Computed values

Al9 Ta1 Ti2 (P-1), cadmium-for-aluminum substitution (CdAl) (site 3 of 4), 1 in 18 | HSE06 | substitution energy 1.5 eV
TlGaF6 (R-3) | MS-B86bl | calculated width of the largest electronic gap close to EF 3.280 eV | calculated E_LUMO − E_HOMO 3.280 eV
NaLaTi2O6 (Pmn21), neutral Li interstitial, 40-atom cell | HSE06 | calculated width of the largest electronic gap close to EF 3.645 eV | calculated E_LUMO − E_HOMO 0.000 eV
Ir1 Pt1 (R-3m), (10-11) slab, 7.1 Å film | PET-OMat-S (machine-learned potential) | surface energy σ 2.1 J/m2